Computed values

H6AlO4Br in C2/c, S substituting for Br, 1 in 4 | DD-r²SCANH | calculated energy separation between the highest filled and lowest empty states: 4.875 eV | net magnetic moment of the simulation cell (spin only): 1 μB | maximum local spin moment: 0.529 μB
wurtz-stannite copper cadmium tin sulfide | vdW-DF2 | calculated energy separation between the highest filled and lowest empty states: 0.000 eV
BaBOF3 in P21/c, Si_B center, sublattice concentration 1/8 | DD-RSH-CAM | calculated energy separation between the highest filled and lowest empty states: 5.197 eV | net magnetic moment of the simulation cell (spin only): 1 μB | maximum local spin moment: 0.115 μB
Ga5InAs5Sb in Pm | r2SCAN | calculated energy separation between the highest filled and lowest empty states: 0.177 eV
CsHSe in R3m, V_H^{0} center, supercell of 36 atoms | RS-DDH | calculated energy separation between the highest filled and lowest empty states: 3.040 eV | net magnetic moment of the simulation cell (spin only): 1 μB | maximum local spin moment: 0.517 μB
ordered Ba0.5Ca0.5As in P-6m2, Ge_As center, sublattice concentration 1/16 | HSE06 (remark: doubtful: the moment doesn't fit the electron count, so bands are partly filled on this k-mesh) | calculated energy separation between the highest filled and lowest empty states: 0.000 eV | net magnetic moment of the simulation cell (spin only): 1.493 μB | maximum local spin moment: 0.275 μB
chalcopyrite cadmium tin arsenide, S_As center, sublattice concentration 1/20 | LDA | calculated energy separation between the highest filled and lowest empty states: 0.000 eV
2H-tungsten ditelluride, Ca_W center, sublattice concentration 1/8 | HSE06 | calculated energy separation between the highest filled and lowest empty states: 0.000 eV